According to PET-MAD-S 1.6 (machine-learned potential), an I substitutional on Te in Pb3S2Te (space group P-1) (1 of 4 replaced) has a substitution energy of -0.01 eV.

According to SOGGA, a Zn substitutional on Ni in CoNi2Sn4 (space group R-3m) (1 of 8 replaced) (remark: doubtful: it includes the strain energy of another functional's geometry) has a substitution energy of 0.72 eV.

At the r2SCAN+rVV10 level, a Cd substitutional on Mn (next to 6 Co and 2 Mn) in Mn4Co3 (space group R-3) (1 of 16 replaced) (remark: doubtful: it includes the strain energy of another functional's geometry) shows a substitution energy of 1.34 eV.

At the DFT-PBEsol level, Zn substituting for Tl in KTlSe3 (space group Cmc21) (1 in 8) (remark: doubtful) shows a substitution energy of 0.75 eV.

At the DFT (r2SCAN) level, a Sn substitutional on Sb in RhSbSe (space group P213) (1 of 16 replaced) (remark: doubtful) shows a substitution energy of 0.78 eV.

At the DFT (LDA) level, a Pb substitutional on Zn in ZnSnSb2 (space group I-42d) (1 of 10 replaced) (remark: doubtful: it includes the strain energy of another functional's geometry) shows a substitution energy of 1.11 eV.

According to DFT-PBEsol, Mg substituting for Mo in γ-MoC (space group P-6m2) (1 in 18) has a substitution energy of 3.76 eV.

At the BEEF-vdW level, a Cu substitutional on Ga in Mg2Zn3Ga4 (space group Fmmm) (1 of 16 replaced) (remark: doubtful: it includes the strain energy of another functional's geometry) shows a substitution energy of -0.04 eV.

At the DFT-PBEsol level, a Nb substitutional on vanadium (site 2 of 2) in SrTa2V2O11 (space group Cm) (1 of 4 replaced) (remark: doubtful: two programs disagree under PBEsol) shows a substitution energy of -0.44 eV.

According to hybrid DFT (HSE06), a Bi substitutional on Sn in D019 Ti3Sn (space group P63/mmc) (1 of 6 replaced) (remark: doubtful: it includes the strain energy of another functional's geometry) has a substitution energy of 0.78 eV.

At the hybrid DFT (HSE06) level, a Ge substitutional on In (next to 6 Cu and 6 In) in CuIn (space group C2/m) (1 of 15 replaced) shows a substitution energy of 0.46 eV.

At the PET-MAD-S 1.6 (machine-learned potential) level, a La substitutional on Sr (next to 4 P and 3 Pt) in Sr4Pt3P (space group Pmm2) (1 of 16 replaced) shows a substitution energy of -0.70 eV.

At the r2SCAN+D4 level, Sb substituting for Se in chalcopyrite AgAlSe2 (space group I-42d) (1 in 16) shows a substitution energy of 2.34 eV.

At the hybrid DFT (HSE06) level, a Sc substitutional on Nb in NbAu2 (space group P6/mmm) (1 of 9 replaced) (remark: doubtful) shows a substitution energy of -1.84 eV.

At the DFT (LDA) level, a Ga substitutional on Cu in infinite-layer CaCuO2 (1 of 8 replaced) (remark: doubtful: it includes the strain energy of another functional's geometry) shows a substitution energy of -1.95 eV.

According to MACE-MPA-0 (machine-learned potential), a Cd substitutional on Cu (site 2 of 2) in Zr2PdNiCu2In2 (space group P-4m2) (1 of 8 replaced) has a substitution energy of 0.41 eV.

According to MS2, a Se substitutional on Te in PdTe2O5 (space group C2/c) (1 of 8 replaced) (remark: doubtful: it includes the strain energy of another functional's geometry) has a substitution energy of 0.83 eV.

At the DFT (r2SCAN) level, a Fe substitutional on Ni in RhNiCu2Al4 (space group C2) (1 of 4 replaced) shows a substitution energy of 0.80 eV.

According to DFT (r2SCAN), an As substitutional on P (7-fold site) in Sc3P2 (space group Pnma) (1 of 16 replaced) has a substitution energy of 0.32 eV.

At the PET-OMat-S+D3(BJ) (machine-learned potential) level, an Au substitutional on Hg (site 1 of 3) in BeHg5Te6 (space group Cm) (1 of 15 replaced) shows a substitution energy of 0.37 eV.

At the hybrid DFT (HSE06) level, a Ta substitutional on W (site 1 of 4) in ordered WS0.25Te1.75 (space group P1) (1 of 8 replaced) (remark: doubtful: it includes the strain energy of another functional's geometry) shows a substitution energy of -0.93 eV.

According to DFT (LDA), W substituting for Mo in Ta3Mo2Rh (space group P4/mmm) (1 in 8) (remark: doubtful: it includes the strain energy of another functional's geometry) has a substitution energy of 0.22 eV.

According to r2SCAN+D3(BJ)-ATM, a Cu substitutional on In in WZ InAs (1 of 18 replaced) (remark: doubtful) has a substitution energy of 1.90 eV.

According to MACE-MPA-0 (machine-learned potential), a S substitutional on N (next to 3 Hf and 3 Zr) in Hf2Zr2VN5 (space group R-3m) (1 of 20 replaced) has a substitution energy of 2.15 eV.

At the MS1 level, a Sn substitutional on In (6-fold site) in In3S4 (space group I41/amd) (1 of 12 replaced) (remark: doubtful: it includes the strain energy of another functional's geometry) shows a substitution energy of 0.18 eV.

According to hybrid DFT (HSE06), an Al substitutional on Ni in Ni3Si (space group P63/mmc) (1 of 18 replaced) has a substitution energy of -1.01 eV.

According to DFT (LDA), a Pd substitutional on Au (next to 7 Ag, 3 Au and 2 Sn) in Au5Ag5Sn2 (space group C2/m) (1 of 15 replaced) (remark: doubtful: it includes the strain energy of another functional's geometry) has a substitution energy of -0.42 eV.

According to DFT (r2SCAN), a B substitutional on Si in NaInSi2O6 pyroxene (1 of 8 replaced) (remark: doubtful: two programs disagree under PBEsol) has a substitution energy of 4.29 eV.

According to PET-OMat-S (machine-learned potential), an As substitutional on Si (site 3 of 4) in Ge5Si2 (space group Cm) (1 of 12 replaced) has a substitution energy of 0.27 eV.

At the r2SCAN+D3(BJ)-ATM level, a P substitutional on O (site 1 of 6) in Zn2BiVO6 (space group P-1) (1 of 24 replaced) shows a substitution energy of 6.01 eV.

At the optB88-vdW level, a Bi substitutional on Sn (site 1 of 3) in LaPtSn2 (space group P21/m) (1 of 16 replaced) shows a substitution energy of 0.37 eV.

At the r2SCAN-L level, a Ga substitutional on Sn (site 1 of 2) in Au4Ag5InSn2 (space group P3m1) (1 of 8 replaced) (remark: doubtful: it includes the strain energy of another functional's geometry) shows a substitution energy of -0.44 eV.